First-principles data

Q: What does HSE06-D3(BJ)//r2SCAN+rVV10 with a ωB97M-V cluster correction give for the reaction (O)2BCl* + H2O → (O)2B(OH)* + HCl (co-reactant's ligand exchange; following O-H* + BCl3 → O-BCl2* + HCl and then O-H* + O-BCl2* → (O)2BCl* + HCl; the grafted B is bonded to two O of the surface) on amorphous SiO2 with 4.1 OH per nm² (1.45 nm² cell) (remark: r2SCAN+rVV10 missed its lab check on barriers; one patch of a glass that a learned potential made)?
A: The activation energy E$_{a}$ measured from the adsorbed state is 0.54 eV, the transition-state energy relative to the separated reactants is 0.12 eV, the backward activation energy from the adsorbed product complex is 0.82 eV and the overall barrier height including desorption, max(E$_{j}$ − E$_{i}$) over all states i and later states j is 0.54 eV.

Q: What does r2SCAN+rVV10 give for the etch step (*Ge)3Ge(CH3) + HF(g) → (*Ge)2GeF(CH3) + *GeH (HF breaking the Ge-Ge back bond) on Ge(111) with a full layer of H, one on each top Ge atom (simulation cell with a 1.25 nm² cross-section parallel to the surface) (remark: this method missed its lab check on barriers)?
A: The E$_{a}$ from the adsorbed state is 2.01 eV, the transition-state energy relative to the separated reactants is 1.84 eV and the reverse reaction barrier is 1.32 eV.

Q: What does PBE0-D3(BJ) on r2SCAN+rVV10 geometries give for the reaction Si-CH3 + CH3OH → Si-OCH3 + CH4 of one molecule with one Si-CH3 bond in organosilicate glass (SiCOH) with one methyl group to three Si (modelled as Si30C10O55H30) (at the bond with the lowest transition state found) (remark: barely checked against measurements; the glass is a bond-switching model; probably about 0.2 eV too low, to judge by coupled cluster on molecules)?
A: The activation energy E$_{a}$ from the lowest-energy pre-reaction state at the bond is 1.84 eV.

Q: What does HSE06-D3(BJ)//r2SCAN+rVV10 give for the reaction In(CH3)2* → InCH3* + CH3* (decomposition of an adsorbed fragment; the group's CH3 moves to a surface In atom that is three or more bonds from its site, and its In atom bonds to a surface N atom that is two bonds from its site) at two bonded surface atoms (In-H and N-In(CH3)2) on otherwise bare InN(10$\bar{1}$0) (cell cross-section 1.61 nm² parallel to the surface) (remark: r2SCAN+rVV10 missed its lab check on barriers; the surface rearranged as it relaxed)?
A: The activation barrier relative to the start of the reaction pathway is 0.19 eV and the E$_{a}$,rev is 0.33 eV.

Task: estimate the HSE06-D3(BJ)//r2SCAN+rVV10 result for the reaction AsH2C(CH3)3(g) + Cl* → AsHC(CH3)3* + HCl(g) (exchange with a surface group; the molecule's H atom bonds to the surface group's Cl atom, and the rest of the molecule stays on the surface) at a surface Ga atom on otherwise clean GaAs(111)A-(2×2) (with an H-terminated As neighbour, 1.66 nm² supercell) (remark: not checked against measurements; the barrier may be largely the molecule's release from another site).
Answer: E$_{a}$ from the adsorbed state 1.64 eV, transition-state energy relative to the separated reactants 0.42 eV, backward barrier from the adsorbed products 0.04 eV and energetic span δE, max(E$_{j}$ − E$_{i}$) with state j after state i, desorption included 1.88 eV

Task: estimate the r2SCAN+rVV10 result for the etch step CF4(g) → CF3 (on 1 C) + F (on 1 C) (CF4 breaking its C-F bond) on bare 2×1-reconstructed diamond(100) with symmetric dimers (computational cell spanning 1.01 nm² in the surface plane) (remark: not checked against measurements; r2SCAN+rVV10's magnetism here may be an artefact).
Answer: E$_{a}$ (from the adsorbed state) 2.02 eV, transition-state energy relative to the separated reactants 1.77 eV, E$_{a}$,rev 4.06 eV and overall forward barrier (maximum energy rise between any two states in reaction order) 2.02 eV

Q: What does rev-vdW-DF2//r2SCAN+rVV10 give for the ligand transfer F* + Si(CH3)3(NMe2) → NMe2* + SiF(CH3)3, which hands NMe2 to the added Zr atom (originally bonded to 6 F) on β-ZrF$_{4}$(100) bearing one additional ZrF$_{4}$ unit (simulation cell with a 1.54 nm² cross-section parallel to the surface) (remark: r2SCAN+rVV10 missed its lab check on barriers; a lower path may exist)?
A: The E$_{a}$ from the adsorbed state is 1.11 eV, the transition-state energy relative to the separated reactants is -0.09 eV, the backward barrier from the adsorbed product state is 0.88 eV and the highest overall barrier between any state and a later state, with the desorption step counted is 1.11 eV.

Q: What does r2SCAN+rVV10 give for the reaction N-H* + MgCp2 → N-Mg(C5H5)* + CpH (first ligand exchange) on TiN(111), with a full layer of NH in the places of the next N (cell cross-section 0.93 nm² parallel to the surface) (remark: this method missed its lab check on barriers)?
A: The activation energy from an intermediate is 0.68 eV, the transition-state energy relative to the separated reactants is 0.09 eV, the backward barrier from the adsorbed products is 1.26 eV and the energetic span δE, max(E$_{j}$ − E$_{i}$) with state j after state i, desorption included is 0.68 eV.

Q: What does HSE06-D3(BJ)//r2SCAN+rVV10 with a CCSD(T) cluster correction give for the etch step (*N)2(*NH)Si(CH3) + HF(g) → (*N)2(*NH)SiF + CH4(g) (HF replacing CH3) on β-Si$_{3}$N$_{4}$(0001) with a mixed termination of 6.0 NH$_{2}$ nm⁻² and 6.0 NH nm⁻² (computational cell spanning 1.50 nm² in the surface plane) (remark: r2SCAN+rVV10 missed its lab check on barriers; a higher saddle may lie on the way)?
A: The E$_{a}$ (from the adsorbed state) is 2.49 eV, the transition-state energy relative to the separated reactants is 1.78 eV and the backward barrier from the surface-bound products is 3.69 eV.

Q: What does rev-vdW-DF2//r2SCAN+rVV10 give for the reaction CH3* + H* → CH4(g) (recombinative desorption) at two neighbouring rebonded atoms at a step's foot (Si-CH3 and Ge-H) on otherwise H-terminated Si(001)-(2×1) with rebonded SB steps (cell cross-section 4.73 nm² parallel to the surface) (remark: r2SCAN+rVV10 missed its lab check on barriers; a state with two lone dangling bonds may have a lower, spin-polarized form)?
A: The activation energy is 2.49 eV and the backward barrier from the adsorbed products is 0.93 eV.

Task: estimate the r2SCAN on r2SCAN+rVV10 geometries result for the reaction Si-O + H2S → Si-SH + H-O of one molecule with one Si-O bond in Si$_{2}$N$_{2}$O glass (bond with min. E$_{TS}$ among those tested) (remark: barely checked against measurements; a learned potential made the glass; probably about 0.2 eV too low, to judge by coupled cluster on molecules; the attacked bond doesn't fully break).
Answer: activation energy E$_{a}$ from the lowest-energy pre-reaction state at the bond 0.58 eV

Task: estimate the r2SCAN+rVV10 result for the ligand transfer Cl* + HBr → Br* + HCl, which hands Br to a top Hf atom (originally bonded to 4 O and 3 Cl) on chlorinated monoclinic HfO2(-111), with 9.2 Cl per nm² (1.31 nm² cell) (remark: this method missed its lab check on barriers; a lower path may exist; includes the strain of a crowded layer).
Answer: E$_{a}$ from the adsorbed state 1.51 eV, transition-state energy relative to the separated reactants 1.29 eV and highest overall barrier between any state and a later state, with the desorption step counted 1.51 eV

Q: What does rev-vdW-DF2 on r2SCAN+rVV10 geometries give for the reaction Si-O + HF → Si-F + H-O of one molecule with one Si-O bond in Na$_{2}$Si$_{2}$O$_{5}$ glass (averaged over 3 representative bonds) (remark: barely checked against measurements; a learned potential made the glass; probably about 0.2 eV too low, to judge by coupled cluster on molecules; the search is unsure in glasses with a metal; includes the molecule's move from another atom, where it may react more easily; at some sites a higher saddle may lie on the way)?
A: The activation energy E$_{a}$ from the lowest-energy pre-reaction state at the bond is 1.42 eV.

Q: What does r2SCAN+rVV10 give for the reaction SbH3(g) → SbH2* + H* (dissociative adsorption) at two top atoms that face each other across a trough (bare Si and bare Si) on otherwise H-terminated Si(110) (cell cross-section 1.25 nm² parallel to the surface) (remark: this method missed its lab check on barriers; no saddle was found)?
A: The activation barrier relative to the start of the reaction pathway is 0.00 eV.

Q: What does HSE06-D3(BJ)//r2SCAN+rVV10 give for the reaction O-H* + SnBr4 → O-SnBr3* + HBr (first ligand exchange) on bixbyite In$_{2}$O$_{3}$(111) with a bridging hydroxyl coverage of 3.4 OH/nm² (cell cross-section 1.78 nm² parallel to the surface) (remark: r2SCAN+rVV10 missed its lab check on barriers; a lower path may exist; the saddle may be that of another motion)?
A: The activation energy from an intermediate is 1.91 eV, the transition-state energy relative to the separated reactants is -0.75 eV, the reverse barrier from an intermediate is 1.04 eV and the energetic span δE, max(E$_{j}$ − E$_{i}$) with state j after state i, desorption included is 2.37 eV.

Q: What does RPBE//r2SCAN+rVV10 give for the etch step NF3(g) → 2 F (each on 3 Ni) + NF (on 3 Ni) (NF3 breaking its N-F bond) on clean Ni(111) surface (simulation cell with a 0.83 nm² cross-section parallel to the surface) (remark: not checked against measurements)?
A: The E$_{a}$ from the adsorbed state is 0.08 eV, the transition-state energy relative to the separated reactants is 0.50 eV, the reverse reaction barrier is 4.33 eV and the largest cumulative energy rise between any state and a later one on the reaction pathway is 0.50 eV.

Q: What does RPBE//r2SCAN+rVV10 give for the etch step *AlF2 + HF(g) → *AlF2-F + H (on 1 O), where F is shared with Al (HF splitting its H-F bond; once the site has reacted with 2 HF) on clean α-Al$_{2}$O$_{3}$(1$\bar{1}$02) surface (computational cell spanning 1.22 nm² in the surface plane) (remark: not checked against measurements; a barrierless path may exist; a higher saddle may lie on the way; the saddle covers only a later part of the step)?
A: The E$_{a}$ from the start of the path is 0.06 eV, the transition-state energy relative to the separated reactants is -1.18 eV and the overall forward barrier (maximum energy rise between any two states in reaction order) is 0.13 eV.

Task: estimate the RPBE//r2SCAN+rVV10 result for the etch step CHF3(g) → CHF2 (on 1 O) + F (on 1 Ga), with the surface's O-Ga parted (CHF3 breaking its C-F bond) on uncovered amorphous InGaZnO$_{4}$ surface (simulation cell with a 1.16 nm² cross-section parallel to the surface) (remark: not checked against measurements; a lower path may exist; one patch of a glass that a learned potential made).
Answer: E$_{a}$ from the adsorbed state 1.90 eV, transition-state energy relative to the separated reactants 1.87 eV and reverse reaction barrier 2.94 eV

Q: What does r2SCAN+rVV10 give for the reaction Zr-O + HBr → Zr-Br + H-O of one molecule with one Zr-O bond in ZrO$_{2}$ glass (one site chosen for a low-lying TS, d(Zr–O) = 1.96 Å, ∠Zr–O–Zr = 146°, 6 O on the attacked Zr, 2 Zr on the leaving O) (remark: barely checked against measurements; a learned potential made the glass; other bonds change too; probably about 0.2 eV too low, to judge by coupled cluster on molecules; the search is unsure in glasses with a metal; next to no barrier is left with zero-point energy)?
A: The activation energy E$_{a}$ from the lowest-energy pre-reaction state at the bond is 0.05 eV.

Q: What does rev-vdW-DF2//r2SCAN+rVV10 give for the etch step (*C)SiH3 + *Si-H → *C-*Si + SiH4(g), where the two that stay were already bonded before the step (SiH4 leaving, with a neighbour's H; once the site has reacted with 2 H2) on 4H-SiC(0001) with a single hydrogen atom chemisorbed on each first-layer Si atom (computational cell spanning 0.98 nm² in the surface plane) (remark: r2SCAN+rVV10 missed its lab check on barriers; on the hexagonally stacked one of this polytype's two terraces)?
A: The activation energy is 1.16 eV and the maximum energy increase from any state to any later state along the reaction path, counting desorption is 1.16 eV.

Task: estimate the rev-vdW-DF2//r2SCAN+rVV10 result for the reaction O-H* + Si2Cl6 → O-Si(SiCl3)Cl2* + HCl (first ligand exchange; SiCl3 = trichlorosilyl) on hydroxylated MgO(111), with 13.1 bridging OH per nm² (0.91 nm² cell) (remark: r2SCAN+rVV10 missed its lab check on barriers).
Answer: E$_{a}$ from the initial state of the path 0.43 eV, transition-state energy relative to the separated reactants 0.09 eV, reverse barrier from an intermediate 1.81 eV and overall barrier height including desorption, max(E$_{j}$ − E$_{i}$) over all states i and later states j 0.58 eV

Task: estimate the rev-vdW-DF2 on r2SCAN+rVV10 geometries result for the reaction Si-O + HF → Si-F + H-O of one molecule with one Si-O bond in La$_{2}$Si$_{2}$O$_{7}$ glass (site selected as typical, Si–O distance 1.66 Å, first shell of 4 O for the attacked Si and 2 Si for the leaving O, Si–O–Si = 118°) (remark: barely checked against measurements; a learned potential made the glass; other bonds change too; probably about 0.2 eV too low, to judge by coupled cluster on molecules; the search is unsure in glasses with a metal; the highest of 2 saddles; includes the molecule's move from another atom, where it may react more easily; the attacked bond doesn't fully break).
Answer: activation energy E$_{a}$ from the lowest-energy pre-reaction state at the bond 0.43 eV

Q: What does rev-vdW-DF2//r2SCAN+rVV10 give for the reaction N-H* + Hf(NMe2)4 → N-Hf(NMe2)3* + HNMe2 (first ligand exchange) on θ-TaN(0001) capped by a complete NH layer in place of the next N plane (cell cross-section 0.89 nm² parallel to the surface) (remark: r2SCAN+rVV10 missed its lab check on barriers; a higher saddle may lie on the way; crowded by its periodic images; its electronic state is in doubt)?
A: The E$_{a}$ from the adsorbed state is 0.77 eV, the transition-state energy relative to the separated reactants is 0.04 eV and the backward barrier from the adsorbed products is 0.53 eV.

Task: estimate the rev-vdW-DF2//r2SCAN+rVV10 result for the reaction H2O(g) + H* → OH* + H2(g) (exchange with a surface group; the molecule's H atom bonds to the surface group's H atom, and the rest of the molecule stays on the surface) at a surface Al atom on otherwise clean AlN(10-10) (1.23 nm² cell) (remark: not checked against measurements).
Answer: E$_{a}$ from the adsorbed state 0.50 eV, transition-state energy relative to the separated reactants -0.92 eV and backward barrier from the adsorbed products 0.44 eV